DFT results

| Formula | Space group | Case | Method | Remark | Result |
|---|---|---|---|---|---|
| Ir | Fm-3m | cleavage through a sheet of interstitial H in the (111) plane, 7.82 H per nm² or 1 per 2 primitive cells of the plane, neutral cell, cut between atomic planes 2.22 Å apart | r²SCAN | - | rigid-body separation energy E_sep at a crack opening of 2.2 Å 3.218 J/m^2; unrelaxed W_sep at large separation 3.413 J/m^2 |
| Rh | Fm-3m, No. 225 | (111) cleavage with Fe replacing Rh atoms at the fracture plane, Fe coverage 4.0 atoms nm⁻² or 1 per 4 primitive 1×1 cells, no net cell charge, cleavage through a 2.19 Å interlayer gap | r²SCAN | r2SCAN probably overstates the clean faces' magnetism | rigid-body separation energy E_sep at a crack opening of 0.25 Å 0.425 J/m^2; rigid-body separation energy E_sep at a crack opening of 0.45 Å 1.064 J/m^2; rigid-body separation energy E_sep at a crack opening of 0.65 Å 1.731 J/m^2; rigid-body separation energy E_sep at a crack opening of 0.9 Å 2.470 J/m^2; rigid-body separation energy E_sep at a crack opening of 1.4 Å 3.509 J/m^2; rigid-body separation energy E_sep at a crack opening of 2.2 Å 4.259 J/m^2 |